When a surface Zn atom (bonded to 3 O, and to F of the adsorbate; 1.4 Å below the adsorbate-free surface's top heavy atom; one of 2 alike) beside reacted NF3 (split into NO (with O from the slab, on O) and 3 × F (on Zn)) on hydroxylated (0001) surface of wurtzite ZnO with 5.6 bridging OH groups per nm² (adsorbed at an areal density of 0.92/nm²) is calculated with r2SCAN ΔSCF on r2SCAN+rVV10 geometries (remark: its lab check passed, but had no case like this; the slab has an unscreened polarization field; the slab's own field lowers the top's lines by roughly 0.2 eV against the substrate's; its calibration, in a metal, may not carry over; other products may be lower), the E_B(Zn 2p3/2) (adsorbate-free surface E_vac = 0, calibrated to one experimental line) is 1024.42 eV.